DFT results

Within MACE-MPA-0 (machine-learned potential), SnSi5 (P2/m) is found to have an energy of formation of 0.08 eV per atom. rock salt indium(III) nitride was studied in DFT (PBE), where its energy of formation equals 0.31 eV per atom. Experimentally, InN (wurtzite, P63mc) has a formation enthalpy of -0.109 eV/atom (298 K). InGaP2 (P3m1) was studied in DFT (r2SCAN) (remark: doubtful: it includes the strain energy of another functional's geometry), where its energy of formation equals -0.40 eV per atom. Within PET-OMat-S+D3(BJ) (machine-learned potential), a sheet of In3GaSe4 (P21/m) (1 layer) is found to have an energy of formation of -0.43 eV per atom. ZnCd3Se3S (Pm) was studied in revTPSS (remark: doubtful: it includes the strain energy of another functional's geometry), where its energy of formation equals -0.57 eV per atom. Within PET-OMAD-S (machine-learned potential), Ti6C5N (C2/m) is found to have an energy of formation of -1.13 eV per atom. Within DFT (PBEsol), alpha-quartz silicon dioxide is found to have an energy of formation of -2.88 eV per atom. Experiment gives SiO2 (P3121) a formation enthalpy of -910.94 kJ/mol (alpha quartz). Within DFT (PBE), In3AlAg4Te8 (C2) is found to have an energy of formation of -0.30 eV per atom.